According to r2SCAN, substitutional B on the Ga site next to a N self-interstitial in wurtzite GaN (charge +3, Cs symmetry, local vibrational mode: the 8th highest of 13, mostly of atoms other than the defect's N and B, in a phonon gap) has a share of the mode's kinetic energy (on an N 1.46 Å from the defect's B) of 0.51, a share of the mode's kinetic energy (on an N 1.45 Å from the defect's B) of 0.11, a share of the mode's kinetic energy (on a nearby N) of 0.09 and a share of the mode's kinetic energy (on the defect's B) of 0.05.